Simulation summary

1. Hf2Zr7 [P-62m, #189]: DFT (r2SCAN) first-neighbor distance r(Hf–Zr) 2.97 Å, Zr–Zr nearest-neighbor distance 3.05 Å
2. Y3AsSe6 [Cmc21, #36]: r2SCAN+rVV10 shifted to the HSE06 gap n_∞ 2.95, electronic dielectric constant 8.73, refractive index n (λ = 589 nm) 3.69, long-wavelength Δn 0.305, birefringence (λ = 589 nm) 0.770, direct-transition absorption onset at α = 1 × 10⁴ cm⁻¹ 1.81 eV
3. Mg2Rh5B4 [Fmmm, #69]: DFT (r2SCAN) magnitude of e²qQ/h at the B site 0.984 MHz, highest NQR transition frequency for B 0.546 MHz
4. LaY3Mn4Si4 [P4mm, #99]: DFT (r2SCAN) average QTAIM atomic volume of La 24.7 Å³, average QTAIM atomic volume of Y 17.6 Å³, average QTAIM atomic volume of Mn 14.1 Å³, average QTAIM atomic volume of Si 26.7 Å³